With GLLB-SC, we obtain for CdZnS2 (P3m1) (+4.5% biaxial strain in the (0001) plane) a hole mass (harmonic mean over directions) of 0.618 m_e.

With LDA, we obtain for an isolated sheet of SnSSe a hole mass (harmonic mean over directions) of 0.378 m_e.